beta′-AgZn, -2% biaxial strain in the (001) plane / DFT-r2SCAN (remark: doubtful) / perpendicular strain ε_⊥ along the (001) normal: 3.183 %
kesterite copper zinc tin sulfide, +0.8% biaxial strain in the (001) plane / DFT-PBEsol / perpendicular strain ε_⊥ along the (001) normal: -1.032 %
SrCaTi2O6 (space group I-42m, #121), -0.8% biaxial strain in the (001) plane / DFT-PBEsol / perpendicular strain ε_⊥ along the (001) normal: 0.554 %
TiNiSi2 (space group P4/mmm, #123), -2% biaxial strain in the (001) plane / DFT-PBEsol / perpendicular strain ε_⊥ along the (001) normal: 1.693 %